Relaxed structures from a DFT study of interstitial O near the interface of SiO2 on Si0.5Ge0.5(001) strained to Si

They can include metastable forms and reference structures, such as a clean host or a free molecule. Learned potentials proposed many of the starting structures, and made any amorphous part.

A periodic cell (Ge44H6O70Si89, charge -1, net moment 1 μB), relaxed in r2SCAN:
209
Lattice="10.8886 0 0 0 10.8886 0 0.5626 0.159 30.5215" pbc="T T T"
O 2.869 8.156 0.133
O 8.38 2.668 0.261
Si 4.412 4.134 0.648
Si 1.697 7.085 0.596
Si 3.934 9.322 0.632
Si 1.321 1.247 0.717
Si 9.145 9.102 0.746
Si 7.288 1.544 0.783
Si 9.447 3.785 0.848
Si 7.51 7.348 0.757
Si 2.81 5.39 1.866
Ge 5.629 8.23 1.935
Si 8.317 5.497 1.999
Ge 0.146 8.232 1.965
Si 2.812 10.874 2.005
Ge 5.729 2.792 2.067
Si 8.293 10.817 2.119
Ge 0.116 2.644 2.178
Ge 4.221 6.757 3.299
Ge 4.228 1.372 3.362
Si 1.55 4.081 3.397
Ge 9.728 6.785 3.426
Si 1.501 9.546 3.432
Si 7.035 4.156 3.477
Si 6.894 9.545 3.481
Ge 9.64 1.259 3.555
Si 2.893 8.166 4.733
Si 2.902 2.753 4.783
Si 8.339 2.755 4.848
Ge 0.191 5.394 4.849
Ge 5.572 5.429 4.829
Si 8.322 8.184 4.789
Ge 0.165 10.806 4.928
Ge 5.55 10.887 4.869
Ge 1.573 1.371 6.225
Ge 6.986 1.384 6.241
Si 4.213 4.066 6.223
Si 9.685 4.055 6.243
Ge 1.594 6.81 6.21
Ge 6.996 6.814 6.216
Si 4.176 9.492 6.208
Si 9.635 9.475 6.262
Ge 5.602 2.758 7.646
Si 2.897 5.405 7.626
Si 8.325 5.392 7.604
Ge 0.174 8.164 7.633
Ge 5.598 8.199 7.623
Si 2.867 10.833 7.619
Si 8.319 10.856 7.631
Ge 0.179 2.736 7.651
Ge 4.215 1.327 9.005
Si 1.569 4.073 9.034
Si 7.009 4.078 9.039
Ge 9.678 6.748 9.008
Ge 4.241 6.776 9.043
Si 1.544 9.509 9.043
Si 6.981 9.532 9.031
Ge 9.667 1.337 9.051
Si 2.907 2.724 10.406
Si 8.325 2.738 10.447
Ge 11.062 5.379 10.437
Si 8.326 8.146 10.366
Si 2.891 8.166 10.431
Ge 5.601 10.867 10.438
Ge 5.647 5.401 10.465
Ge 11.067 10.843 10.463
Ge 1.606 1.353 11.846
Si 4.246 4.035 11.818
Si 9.675 4.063 11.843
Ge 1.574 6.758 11.846
Si 4.225 9.515 11.82
Si 9.627 9.464 11.767
Ge 6.957 1.383 11.871
Ge 7.053 6.8 11.869
Ge 11.082 2.749 13.212
Si 2.943 5.351 13.223
Ge 11.001 8.146 13.174
Ge 5.626 8.21 13.219
Si 8.268 10.764 13.151
Ge 5.568 2.765 13.334
Si 8.394 5.409 13.29
Si 2.96 10.854 13.254
Ge 9.678 1.208 14.446
Si 1.519 9.472 14.499
Si 1.645 4.009 14.627
Ge 4.294 6.762 14.604
Si 7.006 4.13 14.68
Ge 9.718 6.816 14.736
Si 6.976 9.516 14.681
Ge 4.214 1.35 14.793
Si 8.321 2.559 15.81
Si 2.823 8.127 15.839
Si 0.348 10.963 15.835
Ge 0.368 5.437 15.999
O 1.483 1.208 16.073
Ge 5.74 5.573 16.146
Si 8.398 8.283 16.091
Si 2.627 2.519 16.204
Ge 5.651 10.841 16.189
Si 9.876 3.77 16.953
Si 4.095 4.254 17.249
Si 3.941 9.525 17.306
Si 9.678 9.858 17.334
Si 7.393 1.129 17.416
Ge 6.943 7.174 17.717
O 2.137 2.657 17.83
H 9.109 4.56 17.93
O 3.085 5.417 17.923
H 3.001 10.498 17.938
O 8.553 10.941 17.886
Si 1.491 5.632 18.129
Si 0.635 2.981 18.357
O 5.029 3.731 18.506
O 10.201 8.988 18.639
O 6.974 1.974 18.756
O 1.146 7.053 18.836
Si 5.323 8.536 18.864
O 0.893 4.439 19.106
O 11.002 1.719 19.238
Si 6.327 3.336 19.356
O 7.472 4.49 19.489
O 9.54 6.485 19.467
Si 10.665 7.659 19.453
Si 7.965 6.048 19.637
O 5.878 9.842 19.743
O 4.772 7.487 20.02
Si 10.754 1.347 20.777
O 5.782 3.059 20.846
O 11.026 8.136 20.959
O 9.162 1.208 21.093
O 0.546 10.801 21.141
O 7.719 6.38 21.234
Si 5.54 10.387 21.236
O 4.559 0.778 21.308
O 3.166 2.965 21.521
O 0.506 2.551 21.613
Si 4.522 7.633 21.613
Si 4.641 2.344 21.722
Si 10.851 9.464 21.849
O 3.002 7.186 21.937
O 6.916 10.843 21.941
O 4.803 9.178 22.033
O 1.497 4.921 22.116
O 9.258 9.673 22.102
Si 8.478 0.201 22.166
Si 1.758 3.311 22.264
O 5.499 6.694 22.491
Si 7.002 6.135 22.663
Si 2.304 6.083 22.886
O 6.974 4.567 23.107
O 5.156 2.569 23.253
O 0.722 9.258 23.259
O 8.713 0.847 23.622
O 3.477 5.292 23.674
O 1.745 2.767 23.781
O 7.705 6.968 23.872
O 1.377 6.81 23.984
Si 6.189 3.516 24.067
Si 0.649 8.171 24.449
H 2.227 3.237 24.468
O 10.01 7.812 24.766
O 7.198 2.568 24.903
Si 8.065 1.212 25.039
O 5.369 4.383 25.17
Si 3.953 5.143 25.194
Si 8.582 7.247 25.199
O 7.137 10.844 25.509
O 1.339 8.767 25.766
O 2.798 4.222 25.876
O 4.069 6.591 25.877
O 8.757 5.848 26.018
O 9.3 1.48 26.051
O 7.929 8.377 26.174
O 5.412 8.864 26.28
H 2.884 10.655 26.433
Si 6.868 9.566 26.47
O 0.772 2.7 26.704
Si 4.525 7.688 26.972
Si 2.147 9.501 26.954
Si 10.155 2.265 27.168
Si 2.056 3.57 27.155
O 9.369 3.65 27.504
Si 8.986 5.23 27.496
O 3.204 8.411 27.571
O 3.143 2.619 27.877
O 5.3 4.183 27.934
O 6.944 10.157 27.983
O 1.647 4.792 28.117
O 5.386 6.871 28.087
O 1.096 10.015 28.075
O 5.426 1.472 28.246
O 10.204 6.065 28.201
O 7.607 5.407 28.316
O 10.331 1.218 28.4
Si 4.604 2.835 28.534
Si 6.029 5.477 28.618
Si 6.174 0.246 29.018
Si 0.592 5.554 29.07
Si 11.008 10.798 29.095
O 9.91 9.757 29.688
O 1.409 6.745 29.793
H 7.778 7.276 29.847
O 5.084 10.244 29.823
O 7.253 0.929 29.997
O 4.47 3.122 30.122
O 10.91 4.482 30.122
H 2.462 2.285 30.225
O 5.791 5.379 30.224
O 0.928 0.358 30.415

A periodic cell (Ge44H6O70Si89), relaxed in r2SCAN:
209
Lattice="10.8886 0 0 0 10.8886 0 0.5626 0.159 30.5215" pbc="T T T"
O 2.868 8.153 0.137
O 8.38 2.666 0.265
Si 4.409 4.133 0.646
Si 1.695 7.083 0.593
Si 3.932 9.32 0.63
Si 1.316 1.242 0.718
Si 9.141 9.098 0.742
Si 7.288 1.541 0.781
Si 9.447 3.784 0.846
Si 7.505 7.344 0.756
Si 2.807 5.388 1.865
Ge 5.627 8.227 1.935
Si 8.313 5.493 1.998
Ge 0.142 8.228 1.962
Si 2.808 10.868 2.007
Ge 5.726 2.789 2.064
Si 8.291 10.813 2.118
Ge 0.116 2.644 2.178
Ge 4.216 6.754 3.297
Ge 4.225 1.37 3.358
Si 1.548 4.08 3.397
Ge 9.724 6.782 3.423
Si 1.495 9.54 3.431
Si 7.03 4.151 3.475
Si 6.891 9.542 3.479
Ge 9.638 1.256 3.551
Si 2.887 8.161 4.733
Si 2.898 2.749 4.779
Si 8.334 2.751 4.845
Ge 0.184 5.39 4.846
Ge 5.565 5.424 4.825
Si 8.319 8.18 4.786
Ge 0.159 10.8 4.925
Ge 5.544 10.883 4.865
Ge 1.568 1.366 6.218
Ge 6.981 1.378 6.237
Si 4.208 4.061 6.221
Si 9.679 4.052 6.24
Ge 1.585 6.801 6.21
Ge 6.99 6.808 6.21
Si 4.17 9.49 6.203
Si 9.627 9.472 6.26
Ge 0.174 2.729 7.644
Ge 5.599 2.753 7.641
Si 2.889 5.396 7.624
Si 8.316 5.387 7.599
Ge 0.166 8.16 7.629
Ge 5.593 8.195 7.614
Si 2.86 10.829 7.612
Si 8.312 10.851 7.63
Ge 4.208 1.321 9
Ge 9.661 1.335 9.046
Si 1.561 4.059 9.031
Si 7.003 4.072 9.036
Ge 9.666 6.745 9.004
Ge 4.234 6.773 9.031
Si 1.537 9.506 9.035
Si 6.97 9.526 9.026
Si 2.905 2.713 10.405
Si 8.321 2.735 10.444
Ge 11.051 5.369 10.424
Si 8.314 8.146 10.362
Si 2.884 8.162 10.418
Ge 5.596 10.866 10.435
Ge 5.635 5.397 10.453
Ge 11.059 10.837 10.455
Ge 1.592 1.344 11.844
Si 4.241 4.031 11.809
Si 9.669 4.061 11.838
Ge 1.565 6.752 11.824
Si 4.213 9.508 11.812
Si 9.616 9.464 11.759
Ge 6.952 1.38 11.868
Ge 7.046 6.783 11.86
Ge 10.977 8.118 13.149
Ge 11.076 2.748 13.208
Si 2.917 5.338 13.201
Ge 5.641 8.231 13.206
Si 8.269 10.768 13.15
Ge 5.568 2.771 13.326
Si 8.39 5.405 13.288
Si 2.97 10.856 13.254
Ge 9.676 1.212 14.451
Si 1.458 9.476 14.474
Si 1.631 4.011 14.629
Ge 4.321 6.702 14.579
Si 7.011 4.123 14.68
Ge 9.704 6.813 14.74
Si 6.983 9.518 14.687
Ge 4.213 1.362 14.79
Si 3.025 8.306 15.654
Si 8.332 2.568 15.819
Si 0.338 0.086 15.855
Ge 0.363 5.444 15.998
O 1.489 1.199 16.098
Si 8.398 8.287 16.1
Si 2.618 2.519 16.202
Ge 5.766 5.571 16.158
Ge 5.673 10.875 16.169
Si 9.885 3.781 16.969
Si 4.096 4.265 17.25
Si 3.97 9.572 17.323
Si 9.673 9.864 17.348
Si 7.403 1.15 17.432
Ge 6.956 7.175 17.731
O 2.152 2.686 17.826
H 9.11 4.574 17.935
O 3.086 5.449 17.881
H 2.973 10.523 17.892
O 8.555 10.955 17.891
Si 1.493 5.65 18.123
Si 0.651 2.995 18.373
O 5.032 3.76 18.506
O 10.2 9.001 18.647
O 6.966 1.992 18.759
O 1.152 7.083 18.803
Si 5.338 8.537 18.877
O 0.911 4.461 19.106
O 11.025 1.726 19.241
Si 6.324 3.356 19.368
O 7.478 4.503 19.484
O 9.554 6.494 19.464
Si 10.676 7.673 19.459
Si 7.983 6.054 19.657
O 5.877 9.852 19.735
O 4.758 7.496 20.013
Si 10.769 1.351 20.786
O 5.775 3.082 20.85
O 11.051 8.145 20.957
O 9.176 1.206 21.087
O 0.565 10.806 21.146
O 7.737 6.382 21.245
Si 5.549 10.396 21.238
O 4.574 0.79 21.298
O 3.168 2.967 21.524
O 0.512 2.565 21.61
Si 4.521 7.637 21.617
Si 4.643 2.353 21.732
O 3.005 7.186 21.938
Si 10.87 9.469 21.859
O 6.932 10.84 21.928
O 4.806 9.184 22.023
O 1.504 4.927 22.128
O 9.274 9.674 22.094
Si 8.493 0.202 22.166
Si 1.763 3.317 22.276
O 5.51 6.7 22.475
Si 7.009 6.138 22.676
Si 2.315 6.086 22.901
O 6.975 4.57 23.11
O 5.166 2.568 23.256
O 0.734 9.256 23.267
O 8.72 0.847 23.62
O 3.493 5.293 23.677
O 1.75 2.761 23.786
O 7.705 6.976 23.878
O 1.397 6.816 24
Si 6.197 3.517 24.077
H 2.223 3.227 24.483
Si 0.655 8.172 24.463
O 10.017 7.801 24.76
O 7.211 2.568 24.902
Si 8.073 1.208 25.041
O 5.375 4.379 25.178
Si 3.958 5.139 25.203
Si 8.587 7.247 25.207
O 7.141 10.842 25.504
O 1.333 8.774 25.782
O 2.798 4.218 25.875
O 4.072 6.587 25.885
O 8.754 5.846 26.02
O 9.308 1.471 26.052
O 7.942 8.383 26.178
O 5.421 8.857 26.274
H 2.886 10.66 26.437
Si 6.873 9.566 26.469
O 0.773 2.699 26.703
Si 4.531 7.688 26.975
Si 2.153 9.506 26.965
Si 10.159 2.261 27.169
Si 2.057 3.568 27.156
O 9.369 3.644 27.503
Si 8.985 5.224 27.497
O 3.213 8.415 27.573
O 3.143 2.617 27.878
O 5.295 4.185 27.939
O 6.942 10.158 27.982
O 1.65 4.79 28.118
O 5.392 6.873 28.092
O 1.11 10.017 28.094
O 10.203 6.06 28.201
O 5.427 1.473 28.251
O 7.609 5.401 28.322
O 10.335 1.217 28.404
Si 4.602 2.835 28.535
Si 6.03 5.477 28.621
Si 6.174 0.245 29.018
Si 0.592 5.551 29.068
Si 11.008 10.797 29.101
O 9.907 9.752 29.687
O 1.408 6.743 29.793
H 7.772 7.271 29.848
O 5.084 10.244 29.826
O 7.253 0.923 30.001
O 4.463 3.121 30.125
O 10.913 4.481 30.125
H 2.462 2.27 30.22
O 5.79 5.378 30.229
O 0.909 0.355 30.435

A periodic cell (Ge44H6O70Si89), relaxed in HSE06:
209
Lattice="10.8886 0 0 0 10.8886 0 0.5626 0.159 30.5215" pbc="T T T"
O 2.869 8.155 0.15
O 8.379 2.672 0.271
Si 4.394 4.151 0.644
Si 1.696 7.082 0.593
Si 3.941 9.314 0.636
Si 1.323 1.229 0.712
Si 7.285 1.544 0.77
Si 7.51 7.35 0.776
Si 9.148 9.104 0.752
Si 9.447 3.785 0.854
Si 2.802 5.401 1.879
Si 8.314 5.498 2.01
Ge 0.143 8.232 1.97
Ge 5.627 8.227 1.952
Si 2.811 10.87 2.009
Ge 5.72 2.801 2.055
Si 8.281 10.821 2.117
Ge 0.116 2.633 2.177
Ge 4.206 6.77 3.312
Ge 4.213 1.392 3.361
Si 1.537 4.089 3.399
Ge 9.713 6.799 3.434
Si 1.491 9.555 3.437
Si 7.018 4.166 3.477
Si 6.882 9.559 3.485
Ge 9.62 1.269 3.556
Si 2.879 8.183 4.743
Si 2.889 2.774 4.791
Si 8.322 2.773 4.849
Ge 0.175 5.404 4.85
Ge 5.555 5.442 4.835
Si 8.307 8.203 4.795
Ge 0.145 10.817 4.93
Ge 5.532 10.907 4.867
Ge 1.544 1.398 6.225
Ge 6.964 1.405 6.241
Si 4.192 4.095 6.238
Si 9.66 4.08 6.247
Ge 1.571 6.826 6.212
Ge 6.973 6.836 6.222
Si 4.153 9.522 6.212
Si 9.61 9.496 6.273
Si 2.87 5.437 7.64
Si 8.302 5.417 7.61
Ge 0.151 8.181 7.636
Ge 5.575 8.231 7.627
Si 2.836 10.862 7.617
Si 8.29 10.882 7.638
Ge 0.156 2.769 7.659
Ge 5.588 2.785 7.65
Ge 4.174 1.372 8.998
Si 6.989 4.11 9.05
Ge 9.649 6.777 9.02
Si 1.513 9.54 9.04
Si 6.948 9.568 9.043
Ge 9.631 1.376 9.053
Si 1.54 4.111 9.051
Ge 4.201 6.83 9.054
Si 2.881 2.765 10.42
Si 8.302 8.186 10.371
Ge 5.542 10.908 10.431
Si 8.304 2.776 10.468
Ge 5.607 5.439 10.452
Ge 11.037 5.419 10.463
Si 2.853 8.227 10.454
Ge 11.029 10.873 10.451
Ge 1.567 1.379 11.835
Si 4.205 4.1 11.828
Ge 7.006 6.841 11.846
Si 9.592 9.516 11.775
Ge 6.889 1.428 11.857
Si 9.664 4.09 11.876
Ge 1.532 6.825 11.873
Si 4.168 9.592 11.852
Si 8.185 10.799 13.123
Ge 11.072 2.739 13.247
Si 2.915 5.423 13.244
Ge 10.97 8.229 13.212
Ge 5.585 8.26 13.19
Ge 5.526 2.827 13.338
Si 8.342 5.452 13.261
Si 2.876 10.923 13.313
Ge 9.586 1.229 14.421
Si 1.626 4.055 14.639
Ge 4.27 6.862 14.616
Si 1.476 9.538 14.607
Si 6.992 4.173 14.681
Ge 9.645 6.854 14.699
Si 6.923 9.541 14.665
Ge 4.181 1.415 14.824
Si 8.346 2.654 15.837
Ge 0.298 5.476 15.95
Si 10.892 10.807 15.884
Si 2.824 8.201 15.959
Ge 5.818 5.715 16.111
Si 8.26 8.241 16.096
Ge 5.642 10.904 16.161
Si 3.018 2.979 16.258
O 0.764 1.184 16.588
Si 9.757 4.016 17.06
Si 4.01 9.619 17.349
Si 7.338 1.208 17.385
Si 4.236 4.61 17.365
Si 1.836 6.612 17.365
Si 9.431 9.767 17.378
H 8.811 4.927 17.717
O 2.348 2.595 17.756
Ge 6.951 7.158 17.803
O 3.055 5.642 17.878
O 8.431 10.977 17.894
Si 0.862 1.994 17.968
H 3.075 10.579 18.004
O 10.637 3.149 18.144
O 6.829 2.072 18.666
O 5.053 4.048 18.659
O 1.096 7.225 18.674
O 9.983 8.966 18.701
Si 5.33 8.543 18.904
O 0.609 0.983 19.189
Si 6.335 3.42 19.409
O 9.627 6.431 19.532
Si 10.655 7.689 19.455
O 7.571 4.463 19.566
Si 8.052 6.019 19.711
O 5.942 9.817 19.755
O 4.709 7.53 20.043
Si 11.028 1.141 20.729
O 5.837 3.039 20.877
O 11.116 8.161 20.93
O 9.419 1.054 20.985
O 0.681 2.563 21.231
O 7.792 6.365 21.291
Si 5.68 10.353 21.263
O 4.688 0.728 21.356
O 0.794 10.749 21.471
O 3.268 2.895 21.551
Si 4.565 7.634 21.657
Si 4.734 2.29 21.77
O 7.102 10.813 21.845
O 1.634 4.92 21.935
O 3.049 7.235 22.049
Si 10.994 9.379 21.983
Si 8.653 0.18 22.128
Si 1.806 3.303 22.112
O 4.975 9.144 22.087
O 9.411 9.642 22.219
O 5.528 6.615 22.442
Si 7.03 6.096 22.699
Si 2.367 6.018 22.865
O 7.018 4.532 23.138
O 5.246 2.505 23.29
O 0.826 9.036 23.372
O 8.774 0.942 23.539
O 1.549 2.799 23.62
O 3.528 5.2 23.638
O 7.661 6.944 23.926
O 1.38 6.584 24.004
Si 6.247 3.479 24.109
H 2.005 3.215 24.355
Si 0.672 7.932 24.53
O 10.021 7.609 24.765
O 7.259 2.543 24.943
Si 8.143 1.192 24.994
O 5.389 4.33 25.187
Si 3.973 5.092 25.175
Si 8.567 7.174 25.243
O 7.244 10.792 25.434
O 2.795 4.197 25.845
O 4.103 6.554 25.832
O 1.313 8.47 25.892
O 9.378 1.432 26.006
O 8.676 5.778 26.068
O 8.001 8.363 26.196
O 5.484 8.819 26.21
H 2.767 10.511 26.271
Si 6.922 9.551 26.431
O 0.8 2.683 26.68
Si 4.597 7.65 26.916
Si 2.144 9.368 26.947
Si 10.198 2.217 27.145
Si 2.073 3.559 27.139
O 9.391 3.582 27.505
Si 8.989 5.155 27.528
O 3.304 8.387 27.554
O 3.158 2.615 27.867
O 5.325 4.158 27.944
O 6.933 10.179 27.931
O 5.472 6.833 28.017
O 1.658 4.765 28.115
O 1.143 9.929 28.091
O 10.217 6.01 28.185
O 5.413 1.46 28.278
O 10.389 1.153 28.358
O 7.644 5.319 28.404
Si 4.605 2.83 28.545
Si 6.056 5.447 28.622
Si 6.185 0.234 29.011
Si 0.607 5.53 29.066
Si 11.05 10.745 29.082
O 9.935 9.735 29.695
O 1.422 6.723 29.79
O 5.125 10.218 29.836
H 7.772 7.272 29.87
O 7.27 0.916 29.985
O 4.442 3.142 30.125
O 10.92 4.485 30.141
H 2.476 2.271 30.233
O 5.752 5.401 30.218
O 0.959 0.331 30.398

A periodic cell (Ge44H6O70Si89, charge -1, net moment 1 μB), relaxed in HSE06:
209
Lattice="10.8886 0 0 0 10.8886 0 0.5626 0.159 30.5215" pbc="T T T"
O 2.877 8.15 0.152
O 8.377 2.67 0.281
Si 1.706 7.08 0.608
Si 3.938 9.315 0.65
Si 1.329 1.228 0.72
Si 4.418 4.145 0.652
Si 7.289 1.542 0.793
Si 7.521 7.346 0.779
Si 9.154 9.105 0.756
Si 9.445 3.783 0.865
Si 2.821 5.394 1.879
Ge 5.637 8.224 1.949
Si 8.318 5.493 2.019
Ge 0.149 8.227 1.975
Si 2.807 10.858 2.021
Ge 5.724 2.789 2.072
Si 8.294 10.815 2.127
Ge 0.125 2.635 2.178
Ge 4.226 6.757 3.312
Ge 4.223 1.369 3.367
Si 1.557 4.077 3.398
Ge 9.729 6.784 3.437
Si 1.5 9.537 3.447
Si 7.031 4.152 3.485
Si 6.898 9.544 3.489
Ge 9.643 1.258 3.559
Si 2.894 8.162 4.743
Si 2.901 2.751 4.789
Si 8.338 2.754 4.85
Ge 5.57 5.426 4.839
Si 8.323 8.184 4.795
Ge 0.195 5.388 4.852
Ge 0.163 10.802 4.934
Ge 5.548 10.885 4.873
Ge 1.572 1.369 6.23
Ge 6.986 1.382 6.243
Si 4.209 4.064 6.229
Si 9.683 4.053 6.244
Ge 1.595 6.804 6.216
Ge 6.996 6.812 6.221
Si 4.174 9.492 6.213
Si 9.63 9.474 6.268
Ge 5.601 2.756 7.647
Si 2.895 5.401 7.632
Si 8.324 5.388 7.604
Ge 0.172 8.161 7.632
Ge 5.595 8.198 7.625
Si 2.865 10.829 7.621
Si 8.316 10.853 7.634
Ge 0.175 2.735 7.653
Ge 4.211 1.326 9.005
Si 1.565 4.071 9.034
Si 7.007 4.077 9.038
Ge 9.674 6.747 9.008
Ge 4.237 6.776 9.046
Si 1.541 9.506 9.042
Si 6.978 9.532 9.031
Ge 9.661 1.337 9.053
Si 2.902 2.723 10.403
Si 8.318 2.737 10.447
Ge 11.059 5.379 10.436
Si 8.32 8.145 10.362
Si 2.884 8.166 10.431
Ge 5.597 10.866 10.437
Ge 5.645 5.399 10.463
Ge 11.063 10.841 10.459
Ge 1.602 1.352 11.841
Si 4.241 4.033 11.811
Si 9.666 4.065 11.838
Ge 1.569 6.756 11.848
Si 4.217 9.517 11.815
Si 9.62 9.463 11.76
Ge 6.95 1.384 11.872
Ge 7.05 6.8 11.865
Si 8.262 10.759 13.143
Ge 11.074 2.748 13.202
Si 2.94 5.344 13.217
Ge 10.992 8.148 13.168
Ge 5.617 8.21 13.21
Ge 5.558 2.765 13.333
Si 8.389 5.409 13.286
Si 2.955 10.855 13.25
Ge 9.672 1.207 14.434
Si 1.514 9.475 14.491
Si 1.639 4.002 14.617
Ge 4.289 6.758 14.595
Si 6.998 4.134 14.672
Ge 9.708 6.819 14.729
Si 6.968 9.514 14.669
Ge 4.2 1.351 14.795
Si 8.314 2.56 15.793
Si 2.817 8.126 15.828
Si 0.34 10.963 15.822
Ge 0.364 5.436 15.977
O 1.472 1.204 16.072
Ge 5.731 5.572 16.141
Si 8.382 8.283 16.081
Si 2.607 2.517 16.203
Ge 5.644 10.836 16.177
Si 9.865 3.778 16.934
Si 4.08 4.251 17.239
Si 3.939 9.52 17.298
Si 9.665 9.861 17.31
Si 7.385 1.131 17.396
Ge 6.934 7.169 17.709
O 2.112 2.664 17.821
H 9.09 4.582 17.894
O 3.074 5.419 17.906
H 2.999 10.491 17.929
O 8.547 10.948 17.858
Si 1.482 5.637 18.105
Si 0.616 2.997 18.35
O 5.022 3.737 18.493
O 10.188 8.986 18.608
O 6.962 1.981 18.727
O 1.129 7.059 18.802
Si 5.316 8.534 18.862
O 0.879 4.456 19.086
O 10.979 1.755 19.251
Si 6.319 3.337 19.337
Si 10.656 7.667 19.428
O 7.465 4.488 19.471
O 9.53 6.497 19.46
Si 7.963 6.042 19.629
O 5.866 9.84 19.735
O 4.774 7.49 20.023
Si 10.753 1.365 20.786
O 5.776 3.056 20.826
O 11.029 8.157 20.924
O 9.166 1.227 21.119
O 0.543 10.815 21.128
O 7.722 6.357 21.229
Si 5.541 10.386 21.228
O 4.565 0.777 21.302
O 3.174 2.96 21.534
O 0.519 2.553 21.629
Si 4.533 7.637 21.616
Si 4.648 2.34 21.714
Si 10.852 9.474 21.825
O 3.019 7.178 21.94
O 6.922 10.836 21.922
O 4.803 9.183 22.029
O 1.512 4.917 22.134
O 9.262 9.678 22.079
Si 8.478 0.2 22.165
Si 1.771 3.308 22.279
O 5.523 6.717 22.495
Si 7.018 6.138 22.665
Si 2.314 6.087 22.893
O 6.967 4.577 23.121
O 5.177 2.561 23.238
O 0.715 9.258 23.235
O 8.698 0.816 23.633
O 3.483 5.304 23.689
O 1.762 2.762 23.793
O 7.743 6.965 23.863
O 1.381 6.824 23.974
Si 6.19 3.512 24.066
Si 0.658 8.186 24.436
H 2.212 3.248 24.487
O 10.03 7.826 24.787
O 7.205 2.568 24.893
Si 8.063 1.211 25.044
O 5.354 4.351 25.174
Si 3.954 5.136 25.205
Si 8.598 7.258 25.2
O 7.13 10.859 25.537
O 1.37 8.8 25.732
O 2.785 4.235 25.885
O 4.092 6.578 25.89
O 9.304 1.49 26.043
O 8.77 5.867 26.028
O 7.931 8.392 26.159
O 5.418 8.857 26.294
Si 6.868 9.57 26.48
H 2.901 10.668 26.463
O 0.778 2.697 26.714
Si 2.155 9.504 26.949
Si 4.531 7.681 26.98
Si 10.159 2.264 27.164
Si 2.057 3.571 27.164
O 9.379 3.653 27.497
Si 8.997 5.233 27.498
O 3.202 8.402 27.559
O 3.156 2.629 27.876
O 5.323 4.178 27.945
O 6.932 10.153 27.996
O 1.643 4.776 28.138
O 5.388 6.865 28.098
O 1.085 9.996 28.06
O 10.215 6.06 28.209
O 5.423 1.472 28.276
O 7.618 5.413 28.317
O 10.331 1.205 28.385
Si 4.611 2.842 28.544
Si 6.042 5.477 28.625
Si 6.174 0.244 29.037
Si 0.595 5.548 29.085
Si 11.012 10.79 29.085
O 9.92 9.757 29.7
O 1.422 6.729 29.809
H 7.796 7.263 29.871
O 5.091 10.246 29.851
O 7.256 0.925 30.01
O 4.456 3.148 30.124
O 10.899 4.493 30.142
H 2.51 2.258 30.248
O 5.806 5.378 30.229
O 0.944 0.359 30.391
